We ran GGA-PBEsol on SrCaAg intermetallic (I4mm, #107) and found that its E_form is -0.2 eV/atom. When BiSb6As (R3m) is calculated with GGA-PBEsol, the Debye characteristic temperature from elastic data is 204.1 K. When the (110) surface plane of scandium titanium oxide ScTiO (P4/nmm, #129) (8.9 Å film) is calculated with DFT-LDA, the theoretical band gap is 0.0 eV. We ran HSE06+D3 on LiH₂N (C2/c, #15) and found that its electron effective mass m* is 0.56 m_e. When ErH₃O₃ (P6₃/m, #176) is calculated with TASK (remark: not the ground state), the magnetic moment per atom is 0.4 μB per atom. We ran DFT-LDA on a neutral Ge-site vacancy (VGe) (5-fold site) in calcium copper aluminum germanide Ca₂Cu₄AlGe₃ (P-4m2, #115) (30-atom cell, from the pure elements) (remark: doubtful: it includes the strain energy of another functional's geometry) and found that its formation energy E_f is 2.5 eV. When the (100) surface plane of palladium silver oxide PdAgO₂ (C2/m, #12) (11.5 Å film) is calculated with WC, the E_vac − E_CBM is 3.9 eV. When a Br dopant on a Se site (BrSe) in 2H-NbSe₂ (P6₃/mmc, #194) (1 in 16) is calculated with TM (remark: doubtful: the cells may differ in a second way, such as a distortion that only some of them made, so their differences needn't come from the stated change), the N(E) within ~0.4 eV of E_F is 0.606 states/eV per atom. When an Ag dopant on an Au site (AgAu) (next to 12 Au) in NiAu₃ intermetallic (P4/mmm, #123) (1 in 24) is calculated with HSE, the substitutional energy is -0.2 eV. When Ti₅Nb₄ intermetallic (Fmmm, #69) is calculated with r²SCAN, the mean atomic volume is 17 Å^3/atom. When a Hg dopant on an In site (HgIn) in Mg₂InBi intermetallic (Pmmn, #59) (1 in 8) is calculated with r2SCAN+SOC (remark: doubtful: it includes the strain energy of another functional's geometry), the substitutional energy is -0.3 eV. When the (10-10) surface plane of Ti₃Mo₃Ge₂Si (P-62m, #189) (6.0 Å film) is calculated with HSE, the work function Φ is 4.1 eV. We ran GGA-PBEsol on Li₃ScBi₂ intermetallic (C2/m, #12) (remark: doubtful: the average over energy may be far from the value at the Fermi level itself, and can even change the other way) and found that its N(E) within ~0.4 eV of E_F is 0.240 states/eV per atom. When a neutral Mn-site vacancy (VMn) (site 2 of 3) in Mn₃Se₄Te₂ (P3m1, #156) (36-atom cell) is calculated with PBEsol+DMFT, the largest paramagnetic-state d-shell local moment at long times is 3.247 μB and the largest instantaneous d-shell magnetic moment is 3.466 μB. When a sheet of FeNiSe4 (C2/m) (2 layers) is calculated with HSEsol, the magnetic moment per atom is 0.3 μB per atom. We ran OFR2 on Hg₈S₆TeSe (Cm, #8) and found that its theoretical band gap is 0.0 eV.